Simulation summary

Q: What does PET-MAD-S 1.6 (machine-learned potential) give for Mg2SnPCl3 (P4/mmm)?
A: The elastic stiffness coefficient c44 is 19.37 GPa.